formula & space group & system & method & result \\
\hline
orthorhombic Ta₃NbSi₂ & Cmcm, #63 & - & PET-OMAD-S (machine-learned potential) & formation energy -0.6 eV per atom \\
monoclinic Co₂Pt₂Cu₃ & C2/m, #12 & +1.5% equibiaxial strain in (001) & r2SCAN & density of states within about 0.2 eV of the Fermi level 0.630 states/eV per atom; spin polarisation near the Fermi level -50.82 %; largest spin moment on one atom 2.003 μB \\